When zinc incorporated on the indium sublattice in SnIn (Pm-3m, cubic) (1 in every 16 substituted) is calculated with r2SCAN meta-GGA (remark: doubtful), the ΔE_sub is 0.2 eV.
We ran PET-OMat-S+D3(BJ) (machine-learned potential) on a two-dimensional (2D) nanosheet of MoSSe (P-3m1, trigonal) (layer count 1) and found that its cleavage energy E_cl is 0.5 J/m2.
When a neutral vacancy on the germanium sublattice (site 8 of 8) in Ge2Si (P3m1, trigonal) (36-atom simulation cell, Si-rich chemical potentials) is calculated with DFT (PBE), the defect formation enthalpy ΔH_f is 2.1 eV.
We ran PBEsol+D3(BJ) on the (010) surface of Al2GaP2As (Imm2) (5.9 Å film) (remark: doubtful: it includes the strain energy of another functional's geometry) and found that its γ_surf is 1.3 J/m2.
We ran PBE+D3(BJ) on ZnCa2N2(100) surface (I4/mmm, tetragonal) (8.9 Å thick) (remark: doubtful: it includes the strain energy of another functional's geometry) and found that its γ_surf is 1.7 J/m2.
We ran DFT (PBEsol) on ZrCe3O8 (Pm-3m, cubic) and found that its formation energy from the elements is -3.5 eV atom⁻¹.
When HfO2 (phase not stated) is measured, the electron affinity is 2.5 eV. When rutile HfO2(001) surface (6.4 Å thick) is calculated with HSE06@PBE, the conduction band minimum below the vacuum level is 1.9 eV.
We ran HSE06@PBE on cubic SrCl2(111) surface (12.0 Å thick) and found that its E_vac − E_VBM is 8.2 eV.
We ran HSE06@PBE on In substituting for Zr in a sheet of HfZrN2Cl2 (1 in 4) and found that its computed largest spacing between adjacent energy levels near the Fermi level is 1.687 eV, its computed occupied-unoccupied gap is 1.656 eV, its total spin magnetic moment of the cell is 1 μ_B and its highest spin moment of any atom is 0.227 μ_B.
We ran DFT (PBEsol) on Co2Mg(10-10) surface (P63/mmc, hexagonal) (8.2 Å thick) and found that its work function φ is 3.8 eV.
When PbAg3Y3Si2 (P-6, hexagonal) is calculated with r2SCAN meta-GGA (remark: doubtful: it includes the strain energy of another functional's geometry), the mixing enthalpy with respect to P-62m YAgPb and P-62m YAgSi is 30.4 meV/atom.
We ran DFT (PBE) on copper incorporated on the aluminum sublattice in IrAl3 (P63/mmc, hexagonal) (1 in every 36 substituted) and found that its near-Fermi-level density of states (DOS, window half-width ≈ 0.4 eV) is 0.302 states/eV per atom.
We ran DFT (PBEsol) on the (010) surface of Ag2CuAl (Cm) (4.4 Å film) and found that its γ_surf is 1.5 J/m2.
When Al2Cu (Cmmm, orthorhombic) is calculated with DFT (PBEsol), the near-Fermi-level density of states (DOS, window half-width ≈ 0.4 eV) is 0.350 states/eV per atom.
We ran DFT (PBE) on a sheet of SnPbSSe (remark: doubtful) and found that its conduction band minimum below the vacuum level is 3.3 eV.
We ran r2SCAN meta-GGA on antimony incorporated on the tin sublattice in zinc-blende SiSn (1 in every 16 substituted) and found that its computed largest spacing between adjacent energy levels near the Fermi level is 0.495 eV and its computed occupied-unoccupied gap is 0.000 eV.